Computed values

rocksalt MgO, I4/mmm film in (001) orientation, strained -2% along both in-plane directions | DD-PBE0 on r²SCAN+rVV10 geometries (remark: not checked against measurements) | calculated E_gap: 8.39 eV